RPBE//rev-vdW-DF2 run on adsorbed CH3N(CH2)CH3 → adsorbed CH3N(CH)CH3 + adsorbed H on θ-CuAl2(101) with Al/Cu termination (remark: not checked against measurements) finished: energy change of the surface reaction, each species adsorbed on its own = 0.63 eV
HSE06-D3(BJ)//r²SCAN+rVV10 run on clean monoclinic ZrO2(-111) surface, etch step *OH + *OH → *O + H2O(g) (H2O forming from OH and a neighbouring OH; once the site has reacted with 2 HF), periodic surface cell, 1.33 nm² in area (remark: not checked against measurements; other bonds change too; the initial surface may have a lower form) finished: reaction energy to the separated products, at the best site found = 1.47 eV
rev-vdW-DF2 run on the reaction cyclo[C(CCH2)CHCHCHCH]* → cyclo[C(CCH2)CCHCHCH]* + H* on Co/Si-terminated CoSi2(110) (remark: not checked against measurements) finished: energy change of the surface reaction, each species adsorbed on its own = -0.05 eV
r²SCAN+rVV10 run on amorphous Na2Si2O5, reaction Na-O + NH3 → Na-NH2 + H-O of one molecule with one Na-O bond, at one 2.33 Å bond picked as typical, with the attacked Na bonded to 5 O, and the leaving O to 1 Si and 3 Na at angles of 94°, 101° and 113° to the bond (remark: this method missed its lab check on reaction energies; a learned potential made the glass; other bonds change too; the search is unsure in glasses with a metal; the attacked bond doesn't fully break) finished: reaction energy ΔE referenced to the isolated molecule and the bare glass, negative if favorable = 1.63 eV
RPBE//rev-vdW-DF2 run on the reaction SiI3OC(CH3)(CHC(CH3)(O))* → acac* + SiI3* on Ni/Si-terminated NiSi(010) (axes b < a < c), acac: acetylacetonate (remark: not checked against measurements; a lower, chelated state may have been missed; an adsorbate has partly split; may include a sideways shift of the top layer, which this method favours) finished: energy change of the surface reaction, each species adsorbed on its own = -1.37 eV
rev-vdW-DF2 run on the reaction Zr(CH3NCH2)(N(CH3)2)2(Cp)* → Zr(N(CH3)2)2(Cp)* + CH3NCH2* on Al-terminated D023-ZrAl3(110) (remark: this method puts whole depositions too far uphill) finished: energy change of the surface reaction, each species adsorbed on its own = -0.54 eV
r²SCAN+rVV10 run on (110) face of In0.5Ga0.5As with no preadsorbed species, etch step *AsH2 + *AsH → *As + AsH3(g) (AsH3 forming from AsH2 and a neighbouring AsH; once the site has reacted with 3 HBr), simulation box with 1.46 nm² in-plane area (remark: not checked against measurements; the alloy is an ordered stand-in; the initial surface may have a lower form; the product's form varies between like surfaces) finished: ΔE for the reaction giving separated products = 1.87 eV, reaction energy, products adsorbed (before desorption) = 1.01 eV
optB88-vdW//rev-vdW-DF2 run on CHCHCCHCHC* → CHCCHCHC* + CH* on Pt(111) (remark: not checked against measurements) finished: energy change of the surface reaction, each species adsorbed on its own = -0.11 eV
rev-vdW-DF2 run on the reaction Zn(C2H5)2* + WF6* → Zn(C2H5)2F* + WF5* on W(110) (remark: this method puts whole depositions too far uphill; an adsorbed state has a lower form, perhaps behind a barrier; an adsorbate has partly split) finished: energy change of the surface reaction, each species adsorbed on its own = -1.78 eV
rev-vdW-DF2 run on IrF_ads → Ir_ads + F_ads on the (100) surface of iridium (remark: this method puts whole depositions too far uphill) finished: energy change of the surface reaction, each species adsorbed on its own = 1.03 eV
ωB97M-V//r²SCAN+rVV10 run on otherwise clean GaAs(110), reaction C2H5* + H* → C2H6(g) (recombinative desorption) at two top atoms that face each other across a trough (Ga-C2H5 and As-H), 1.35 nm² cell (remark: not checked against measurements) finished: overall reaction energy, products separated = -0.54 eV, energy change of reaction up to the adsorbed products = -0.86 eV, desorption energy of the gaseous product = 0.31 eV
r²SCAN+rVV10//rev-vdW-DF2 run on the reaction SiH3CH3* → CH3* + SiH3* on Ru/Si-terminated CsCl-type RuSi(110) precovered with 6.2 CO per nm², 0.97 nm² cell (remark: not checked against measurements; it may split as it lands; the surface itself rearranges) finished: energy change of the surface reaction, each species adsorbed on its own = 0.13 eV
RPBE//rev-vdW-DF2 run on the reaction HfHCpCl* → HfH(Cp)* + Cl* on Hf/N-terminated HfN(100) (remark: this method puts whole depositions too far uphill) finished: energy change of the surface reaction, each species adsorbed on its own = 0.30 eV
HSE06-D3(BJ)//r²SCAN+rVV10 run on hydroxylated anatase TiO2(001) surface with a terminal OH density of 4.7 nm⁻², reaction O-Ti(NMe2)3* + OH → O-Ti(NMe2)2(OH)* + NMe2 (ligand's substitution by a radical; following O-H* + Ti(NMe2)4 → O-Ti(NMe2)3* + HNMe2; the grafted Ti is bonded to one O of the surface), slab model with a 1.28 nm² lateral cell (remark: not checked against measurements; the starting surface has a lower form) finished: net reaction energy including product desorption, from separated reactants to separated products = -1.56 eV
optB88-vdW//rev-vdW-DF2 run on the reaction Al(acac)* → Al* + acac* on Rh(100), acac: acetylacetonate (remark: this method puts whole depositions too far uphill) finished: energy change of the surface reaction, each species adsorbed on its own = 0.57 eV
rev-vdW-DF2 run on reaction Ru(chd)(CO)3* + O* → Ru(CO)3* + cyclo[CH(O)CH2CH2CHCHCH]* on Ru(10-11), chd: 1,3-cyclohexadiene (remark: this method puts whole depositions too far uphill; a ligand is bound by another atom than usual) finished: energy change of the surface reaction, each species adsorbed on its own = 0.61 eV
rev-vdW-DF2 run on the reaction CH2CH* → CH2C* + H* on Si/Ti-terminated Ti5Si3(0001) (remark: not checked against measurements; the program warned about an electronic state; an adsorbed atom has sunk below the surface) finished: energy change of the surface reaction, each species adsorbed on its own = -0.96 eV
RPBE//rev-vdW-DF2 run on decomposition of SiClI* to SiCl* and I* on the Sc/Si-terminated (010) surface of ScSi indexed with c < a < b (remark: not checked against measurements; a bond is so stretched that an adsorbate may be little more than its pieces) finished: energy change of the surface reaction, each species adsorbed on its own = -1.40 eV
RPBE//rev-vdW-DF2 run on dissociation of SiH3N(C(CH3)(NCH(CH3)2))(CH(CH3)2)* into SiH2N(C(CH3)(NCH(CH3)2))(CH(CH3)2)* and H* on the Cu(111) surface (remark: not checked against measurements; a lower, chelated state may have been missed) finished: energy change of the surface reaction, each species adsorbed on its own = -0.76 eV
HSE06-D3(BJ)//r²SCAN+rVV10 with a ωB97M-V cluster correction run on Si(110), with one H on each top Si atom, etch step (*Si)(*SiH)SiI2 → the surface without it + SiI2(g) (SiI2 leaving; once the site has reacted with 1 HI), 1.25 nm² cell (remark: not checked against measurements) finished: reaction energy, products adsorbed (before desorption) = 0.42 eV
rev-vdW-DF2//r²SCAN+rVV10 run on (10-10) face of AlN with no preadsorbed species, etch step *Al + *NH2 + HBr(g) → *Al-Br + NH3(g) (HBr turning NH2 into NH3; once the site has reacted with 2 HBr), simulation box with 0.93 nm² in-plane area (remark: not checked against measurements; other bonds change too) finished: net energy change from separated reactants to separated products at the best site located = 0.54 eV
PBE0-D3(BJ) on r²SCAN+rVV10 geometries run on GeO2 in non-crystalline form, reaction Ge-O + NH3 → Ge-NH2 + H-O of one molecule with one Ge-O bond, one bond selected for low E_TS, r = 1.75 Å, CN(attacked Ge) = 4 O, CN(leaving O) = 2 Ge, θ(Ge–O–Ge) = 160° (remark: the same calculation in r2SCAN+rVV10 missed its lab check on reaction energies; a learned potential made the glass; the product is barely a minimum) finished: reaction energy ΔE referenced to the isolated molecule and the bare glass, negative if favorable = -0.26 eV
RPBE//rev-vdW-DF2 run on bond scission in adsorbed SiHBr3 yielding SiBr3* + H* on the Si/Ti-terminated (131) plane of the C54 polymorph of TiSi2 (Miller indices for a < b < c) (remark: not checked against measurements) finished: energy change of the surface reaction, each species adsorbed on its own = -1.18 eV
r²SCAN+rVV10 run on (001) surface of monoclinic HfO2, hydroxylated with 7.6 bridging OH per nm², reaction O-H* + O-SiCl3* → (O)2SiCl2* + HCl (later ligand exchange; following O-H* + SiCl4 → O-SiCl3* + HCl; the grafted Si is bonded to two O and one OH of the surface), simulation box cross-sectional area: 1.06 nm2 (remark: not checked against measurements) finished: energy of reaction including desorption of the gaseous product = 0.38 eV, E_adsorbed products − E_reactants, before desorption = -0.18 eV, desorption energy of the gas-phase product = 0.57 eV
HSE06-D3(BJ)//r²SCAN+rVV10 with a CCSD(T) cluster correction run on otherwise H-terminated diamond(110), reaction PH2* → PH* + H* (decomposition of an adsorbed fragment; the group's H moves to a surface C atom that is bonded to its site) at two bonded surface atoms (C-PH2 and bare C), simulation box cross-sectional area: 1.07 nm2 (remark: not checked against measurements) finished: energy of reaction = -0.83 eV
RPBE//r²SCAN+rVV10 run on Si0.5Ge0.5(100)-(2×1), with one Cl on each dimer atom, etch step (*Ge)(*Si)(*SiCl)GeCl + Cl(g) → (*Ge)(*SiCl)GeCl2 + *Si• (Cl• breaking the Ge-Si back bond, from the Ge side), at a site where one Ge atom starts bonded to Cl at 2.16, Si at 2.41, Si at 2.47, Ge at 2.44 Å, 1.22 nm² cell (remark: not checked against measurements; its electronic state is in doubt; one random arrangement of the alloy; other bonds change too; without the halogen atom's spin-orbit coupling) finished: energy change from the separated reactants to the product = -0.60 eV
r²SCAN+rVV10//rev-vdW-DF2 run on CH3C(CH2)CH3(ads) → CH3C(CH)CH3(ads) + H(ads) on RuAl(110) with mixed Al/Ru termination (remark: not checked against measurements; the slab's lower magnetic state isn't used) finished: energy change of the surface reaction, each species adsorbed on its own = -0.24 eV
rev-vdW-DF2 run on bond scission of adsorbed Al(CH2CHCH2)(C2H5)2 that gives Al(C2H5)2* and CH2CHCH2* on the Al-terminated (100) surface of NiAl (remark: this method puts whole depositions too far uphill) finished: energy change of the surface reaction, each species adsorbed on its own = -0.63 eV
optB88-vdW//rev-vdW-DF2 run on reaction CCHCHCC* → CHCHC* + C2* on Al/Cu-terminated η2-CuAl(001) (axes b < c < a) (remark: not checked against measurements) finished: energy change of the surface reaction, each species adsorbed on its own = 1.21 eV
PBE0-D3(BJ) on r²SCAN+rVV10 geometries run on Si2N2O in non-crystalline form, reaction Si-O + H2S → Si-SH + H-O of one molecule with one Si-O bond, one bond chosen as representative, 1.64 Å long, coordination 1 O + 3 N at the attacked Si and 2 Si at the leaving O, angle at that O 133° (remark: the same calculation in r2SCAN+rVV10 missed its lab check on reaction energies; a learned potential made the glass; the attacked bond doesn't fully break) finished: reaction energy ΔE referenced to the isolated molecule and the bare glass, negative if favorable = 2.03 eV
RPBE//rev-vdW-DF2 run on *SiH4 + *Br → *SiH3 + *HBr on tetragonal MoSi2(112), Si-terminated, with 6.5 Br/nm² preadsorbed, slab area 1.24 × 10⁻¹⁴ cm² per cell (remark: not checked against measurements; the surface itself rearranges; the layer rearranges into a higher form than its reference, and a lower one may exist; the layer has a lower arrangement that the search missed) finished: energy change of the surface reaction, each species adsorbed on its own = 0.83 eV
r²SCAN+rVV10 run on Ga2O3 in non-crystalline form, reaction Ga-O + NH3 → Ga-NH2 + H-O of one molecule with one Ga-O bond, one bond selected for low E_TS, r = 1.78 Å, CN(attacked Ga) = 4 O, CN(leaving O) = 2 Ga, θ(Ga–O–Ga) = 140° (remark: this method missed its lab check on reaction energies; a learned potential made the glass; other bonds change too; the search is unsure in glasses with a metal; the attacked bond doesn't fully break) finished: reaction energy ΔE referenced to the isolated molecule and the bare glass, negative if favorable = -0.63 eV